DFT results

LaCd₂ (space group P6/mmm)
functional: r²SCAN
density of states N(E) averaged over approximately EF ± 0.2 eV: 0.727 states/eV per atom
avg. Fermi velocity vF: 5.138 10⁵ m/s
direction-averaged Drude plasma frequency: 4.521 eV
intraband plasma frequency ωp (E ∥ ab): 3.782 eV
intraband plasma energy for polarisation parallel to the c axis: 5.720 eV
direction-averaged resistivity scaling figure of merit (ρ0λ): 13.19 10⁻¹⁶ Ω m²

RuRh2Pd (space group P4/mmm)
functional: SCAN
atomic volume: 13.8 A^3/atom

ordered Sc₀.₆₂₅Al₀.₃₇₅N (space group Pmmm)
functional: PBEsol
hole effective mass (harmonic mean over directions): 0.279 m_e
Hill shear modulus: 167.6 GPa
polycrystalline Young's modulus (Hill): 401.5 GPa
Poisson's ratio (Voigt–Reuss–Hill average): 0.198
polycrystalline longitudinal sound velocity: 10.24 km s⁻¹

MgCa₂S₃ (space group Immm)
functional: LDA
atomic volume: 20.0 A^3/atom

YCu₂As₂ (space group P3̄m1)
functional: optB88-vdW
atomic volume: 19.2 A^3/atom

Zr₂Pd₃Ag (space group P4mm)
functional: HSE06
remark: doubtful: it includes the strain energy of another functional's geometry
ΔEf: -0.77 eV/atom

Cs₂BiOF₅ (space group I4mm), on the lattice of Cs2SbOF5
functional: evGW0@r²SCAN
theoretical lowest direct bandgap: 5.537 eV

OsAu5 (space group Cmmm)
functional: LDA
remark: doubtful: it includes the strain energy of another functional's geometry
ΔEf: 0.43 eV/atom

CsScTe₂ (space group R3m)
functional: r²SCAN
me*: 0.67 m_e

ordered Al₀.₂₅Ga₀.₇₅P₀.₅Sb₀.₅ (space group C2)
functional: HSE06
atomic volume: 24.3 A^3/atom

LaYSe4 (space group C2/m)
functional: PET-OMAD-S+D3(BJ) (machine-learned potential)
Debye temperature from elastic wave velocities: 203.8 K

Zn₂GeO₄ (space group Cmmm), on the lattice of Zn2SnO4
functional: OFR2
theoretical band gap: 0.51 eV
observed: unstrained Zn2GeO4 (willemite, R-3): band gap 4.6 eV

Ti3S5Se (space group R3)
functional: rVV10
density of states N(E) averaged over approximately EF ± 0.2 eV: 0.172 states/eV per atom
Hill shear modulus: 26.02 GPa
polycrystalline Young's modulus (Hill): 64.36 GPa
elastic stiffness c11: 130.7 GPa
elastic stiffness c12: 29.20 GPa
elastic stiffness c13: 14.25 GPa

Zr2IrCo3 (space group R-3m)
functional: HSE06
density of states N(E) averaged over approximately EF ± 0.2 eV: 0.810 states/eV per atom

W2Ir3Zn (space group P4/mmm)
functional: PET-OMat-S (machine-learned potential)
ΔEf: -0.30 eV/atom

La₂CdSi (space group Fm3̄m)
functional: BLYP
atomic volume: 29.6 A^3/atom